Simulation summary

compound  space group  system  theory  remark  result
monoclinic Al1 Ga3 In1 Sb5  Cm, no. 8  +3% uniaxial strain along [1-100], other dimensions held  DFT-PBEsol  -  strain energy 6.789 meV per atom; uniaxial stress σ (positive in tension) 2.406 GPa
orthorhombic Cu2 O5 Sr2  Pbam, no. 55  -2.4% uniaxial strain along [100]  DFT-HSE06  -  strain energy 3.018 meV per atom; uniaxial stress σ (positive in tension) -3.317 GPa
PbBi2Te2Se2  P2/m  -1.5% uniaxial strain along [100]  rev-vdW-DF2  -  strain energy 1.042 meV per atom; uniaxial stress σ (positive in tension) -0.682 GPa
hexagonal C1 Na2 O3  P63/mmc, no. 194  -1% biaxial strain in the (0001) plane  DFT (LDA)  -  strain energy 1.115 meV per atom; average in-plane stress (tensile positive) -1.567 GPa
Bi2Se  P-3m1  +1.5% shear strain between [11-20] and [1-100]  r²SCAN+D3(BJ)  doubtful: the k-mesh, or the interpolation on it, may be too coarse  strain energy 0.629 meV per atom; stress in shear 0.423 GPa
monoclinic C4H10Cl2N10Zn  C2/c, no. 15  +3.6% biaxial strain in the (001) plane  rVV10  -  strain energy 2.107 meV per atom; average in-plane stress (tensile positive) 0.757 GPa
orthorhombic Ag1 Co1 Cu4 Sn2  Pmm2, no. 25  -1% biaxial strain in the (010) plane  SevenNet-l3i5 (machine-learned potential)  -  strain energy 1.164 meV per atom; average in-plane stress (tensile positive) -1.251 GPa
hexagonal Bi2 In1  P6/mmm, no. 191  +1.6% uniaxial strain along [1-100]  PET-OMAD-S (machine-learned potential)  -  strain energy 0.221 meV per atom; uniaxial stress σ (positive in tension) 0.148 GPa
orthorhombic Bi2 Ca1 Sr2  Cmc21, no. 36  +1% biaxial strain in the (001) plane  DFT-r2SCAN  doubtful: it relaxed to a cell whose proportions differ from the given one's by over 8%  strain energy 0.972 meV per atom; average in-plane stress (tensile positive) 0.387 GPa
In7Pb5  Pmm2  +2.25% biaxial strain in the (001) plane, other dimensions held  PET-MAD-S 1.6 (machine-learned potential)  -  strain energy 7.216 meV per atom; average in-plane stress (tensile positive) 1.703 GPa
orthorhombic Al3 Ni1  Pmmm, no. 47  -0.8% biaxial strain in the (001) plane  PET-OMAD-S (machine-learned potential)  -  strain energy 0.916 meV per atom; average in-plane stress (tensile positive) -1.324 GPa
orthorhombic Ba2 O3 Zn1  Immm, no. 71  -1% uniaxial strain along [100]  DFT-r2SCAN  -  strain energy 0.639 meV per atom; uniaxial stress σ (positive in tension) -0.971 GPa
cubic Ba1 Ca1 Nb1 O6 Ta1  F-43m, no. 216  +3% uniaxial strain along [001]  MACE-MPA-0 (machine-learned potential)  -  strain energy 9.871 meV per atom; uniaxial stress σ (positive in tension) 7.383 GPa
Ba3HfTi2O9  Amm2  -1.5% biaxial strain in the (010) plane  PET-OMat-S (machine-learned potential)  -  strain energy 5.798 meV per atom; average in-plane stress (tensile positive) -4.571 GPa
tetragonal B2 Ca2 O7 Si1  P-421m, no. 113  -2% uniaxial strain along [100]  PET-OMAD-S (machine-learned potential)  -  strain energy 3.142 meV per atom; uniaxial stress σ (positive in tension) -4.993 GPa
orthorhombic Nb1 Pd1 Si1  Pnma, no. 62  -1% uniaxial strain along [100]  PET-MAD-S 1.6 (machine-learned potential)  -  strain energy 0.771 meV per atom; uniaxial stress σ (positive in tension) -1.631 GPa
tetragonal Cu1 Ga1 Se4 Sn1  I-4, no. 82  +2% biaxial strain in the (001) plane, other dimensions held  DFT-PBEsol  -  strain energy 4.387 meV per atom; average in-plane stress (tensile positive) 1.479 GPa
Sb4Te3  R-3m  +3.6% shear strain between [11-20] and [0001]  DFT (LDA)  -  strain energy 5.712 meV per atom; stress in shear 1.682 GPa
rhombohedral Co3 Mo1 Si4  R3, no. 146  -1% biaxial strain in the (0001) plane  GFN1-xTB (tight binding)  -  strain energy 1.486 meV per atom; average in-plane stress (tensile positive) -1.779 GPa
hexagonal Ag1 Ga3 Pd1 Rh1 Y3  P-6, no. 174  +1.5% uniaxial strain along [11-20], other dimensions held  CHGNet 0.3.0 (machine-learned potential)  -  strain energy 1.021 meV per atom; uniaxial stress σ (positive in tension) 1.043 GPa
SrO2  I4/mmm  -2% uniaxial strain along [100]  DFT-PBEsol  -  strain energy 2.518 meV per atom; uniaxial stress σ (positive in tension) -2.968 GPa
MgZn2O3  P-3m1  +0.8% biaxial strain in the (0001) plane  WC  -  strain energy 1.068 meV per atom; average in-plane stress (tensile positive) 2.407 GPa
Ca3GeO5  P-43m  -1.5% biaxial strain in the (001) plane, other dimensions held  SevenNet-l3i5+D3(BJ) (machine-learned potential)  -  strain energy 4.336 meV per atom; average in-plane stress (tensile positive) -3.352 GPa
cubic Ni1 Pt7  Fm-3m, no. 225  -1% uniaxial strain along [111]  DFT-r2SCAN  doubtful  strain energy 1.290 meV per atom; uniaxial stress σ (positive in tension) -2.658 GPa
monoclinic Al2 In3 P5  C2/m, no. 12  +2.4% biaxial strain in the (001) plane  PET-OMat-S (machine-learned potential)  -  strain energy 9.852 meV per atom; average in-plane stress (tensile positive) 3.299 GPa
tetragonal WO3  P4/ncc, no. 130  +1.2% uniaxial strain along [100]  DFT-PBEsol  -  strain energy 1.376 meV per atom; uniaxial stress σ (positive in tension) 2.682 GPa
rhombohedral Hg4 Se3 Te1  R3m, no. 160  -2% biaxial strain in the (0001) plane  OFR2  -  strain energy 6.162 meV per atom; average in-plane stress (tensile positive) -1.541 GPa
PtAgCuAl  Pmmm  -1.6% biaxial strain in the (001) plane  EAM (force field)  doubtful: it relaxed to a cell whose proportions differ from the given one's by over 8%  strain energy 3.652 meV per atom; average in-plane stress (tensile positive) -2.549 GPa
LiBGeO4  I-4  +1% biaxial strain in the (110) plane, other dimensions held  DFT-PBEsol  -  strain energy 1.005 meV per atom; average in-plane stress (tensile positive) 2.168 GPa
monoclinic Pb6 S5 Se1  C2/m, no. 12  -1.6% uniaxial strain along [100]  DFT-PBEsol  -  strain energy 1.321 meV per atom; uniaxial stress σ (positive in tension) -0.922 GPa
CaRhO6Br  P312  -2.4% biaxial strain in the (0001) plane  BLYP  -  strain energy 12.58 meV per atom; average in-plane stress (tensile positive) -6.260 GPa
monoclinic Ge3 Si1  P21/m, no. 11  +1% biaxial strain in the (001) plane  DFT-PBEsol  -  strain energy 2.086 meV per atom; average in-plane stress (tensile positive) 1.597 GPa